Mg3Cd3SSe5 (#8)
functional: SG4
calculated widest DOS gap near the Fermi level EF: 1.514 eV
calculated energy gap between occupied and unoccupied states: 1.514 eV

Si7C4Ge3 (#1), neutral Si vacancy (V_Si) (site 5 of 7), supercell size: 28 atoms
functional: r2SCAN
maximum host-atom displacement Δr_max: 1.960 Å

Ta2CrB6 (tantalum chromium boride) (#191), neutral Cr vacancy (V_Cr), supercell size: 36 atoms
functional: PBEsol+SOC
mean density of states in a window of roughly ±0.4 eV centred on EF: 0.347 states/eV per atom
maximum absolute local orbital moment: 0.003 μ_B

Y2Cu4AlGe3 (yttrium copper aluminum germanide) (#21), substitutional Sn on the Ge site (Sn_Ge) (5-fold site), 1-in-9 replacement
functional: PET-MAD-S 1.6 (machine-learned potential)
substitution energy: 0.67 eV

In2Ga2AsSb3 (#38)
functional: LDA
bulk elastic modulus: 53 GPa

intermetallic FeCo5 (#189), substitutional Ru on the Fe site (Ru_Fe), 1-in-6 replacement
functional: vdW-DF-cx
remark: doubtful
net spin magnetisation per cell: 58.94 μ_B

Sr2Zn2Sb2O (P63/mmc), neutral Sr interstitial, 42-atom cell
functional: HSE06
remark: doubtful
net spin magnetisation per cell: 0.000 μ_B

(100) Tl2PtCl5Br surface (#107), 10.4-Å-thick slab
functional: HSE06
calculated energy band gap: 2.80 eV

MgZn7O8 (magnesium zinc oxide) (#12), neutral native O interstitial (O_i), 48-atom host supercell, chemical potentials taken from the elemental phases
functional: LDA
remark: doubtful: it includes the strain energy of another functional's geometry
ΔEf: 1.02 eV

NbTi2Si2C5 (P3m1), N substituting for C (next to 3 Si and 1 Ti), 1 in 15
functional: HSE06
mean density of states in a window of roughly ±0.4 eV centred on EF: 0.268 states/eV per atom

PtPdSe4 (C2/m), sheet, 1 layer
functional: r²SCAN+SOC
ionisation energy: 5.62 eV

(010) Cd2Zn3Se2Te3 surface (#8), 8.6-Å-thick slab
functional: HSE06
calculated energy band gap: 2.42 eV

Pd6Ge2Sb (#189)
functional: r2SCAN
volume: 15.9 Å3/atom

(100) CsAuClF2 surface (#12), 9.4-Å-thick slab
functional: WC
electron affinity χ: 4.95 eV

(11-20) hexagonal close-packed nickel surface, 7.3-Å-thick slab
functional: WC
remark: doubtful: it includes the strain energy of another functional's geometry
surface formation energy: 2.59 J m-2
measured: Ni (Fm-3m): mean surface energy = 2.28 J/m²

intermetallic FePt2Ni5 (#65), neutral antisite Pt on the Fe sublattice (Pt_Fe), 32-atom host supercell, chemical potentials taken from the elemental phases
functional: PBEsol
ΔEf: 0.37 eV

intermetallic IrZn8, (100)-oriented film, t_film ≈ 8 Å, surface ∥ parent {110}_cubic, outermost Zn → Cd
functional: PBEsol
mean nearest-neighbor separation: 2.657 Å
thickness between the outermost atoms: 7.890 Å
substituent–host nearest-neighbor distance in the film: 2.787 Å

Ni5Al3 (Cmmm)
functional: MACE-MPA-0 (machine-learned potential)
volume: 11.7 Å3/atom

ZrIrPdAl (F-43m)
functional: PBEsol
remark: without LO-TO splitting
ω_max(Γ): 257 1/cm

Ti2CAs (R-3m), (11-20) surface, 7.9 Å film
functional: r2SCAN
surface formation energy: 1.90 J m-2

(010) intermetallic YPt2In surface (#11), 8.7-Å-thick slab
functional: WC
workfunction: 3.89 eV

(10-10) intermetallic Fe6Co5Ni surface (#164), 10.3-Å-thick slab
functional: r2SCAN
workfunction: 4.17 eV

Sn3Sb2As (#139), neutral antisite Sn on the As sublattice (Sn_As), 30-atom host supercell, chemical potentials taken from the elemental phases
functional: HSE06
remark: doubtful: it includes the strain energy of another functional's geometry
ΔEf: 0.23 eV

Li2ScMnS4 (lithium scandium manganese sulfide) (#10), substitutional Ti on the Sc site (Ti_Sc), 1-in-4 replacement
functional: HSE06
substitution energy: 0.75 eV

AlBN2 (C222), under +3% of biaxial strain in the (110) plane ({100} on the underlying cubic axes)
functional: AM05
calculated widest DOS gap near the Fermi level EF: 2.213 eV
calculated energy gap between occupied and unoccupied states: 2.213 eV

(10-10) intermetallic CoSn surface (#194), 13.3-Å-thick slab
functional: r2SCAN
mean density of states in a window of roughly ±0.2 eV centred on EF: 0.911 states/eV per atom

(100) intermetallic CaPd2Sn surface (#33), 3.7-Å-thick slab
functional: MACE-MPA-0 (machine-learned potential)
surface formation energy: 0.87 J m-2

(11-20) intermetallic Zr2Ni3CuGa2 surface (#156), 10.2-Å-thick slab
functional: r²SCAN+rVV10
mean density of states in a window of roughly ±0.2 eV centred on EF: 0.685 states/eV per atom

Cs2KIrF6 (cesium potassium iridium fluoride) (#225), (110) slab, 9.6-Å-thick slab
functional: HSE06
surface formation energy: 0.35 J m-2

Ba3SiCl2 (Immm)
functional: mBEEF
remark: doubtful: it includes the strain energy of another functional's geometry
formation enthalpy: -1.69 eV atom⁻¹

LaCoC2 (lanthanum cobalt carbide) (#38), substitutional Rh on the Co site (Rh_Co), 1-in-8 replacement
functional: PBEsol+DMFT
largest screened d-shell local moment in the paramagnetic phase: 0.186 μ_B
largest instantaneous d-electron local moment: 1.451 μ_B

TiWN2 (P3m1), (11-20) surface, 6.1 Å film
functional: HSEsol
workfunction: 3.79 eV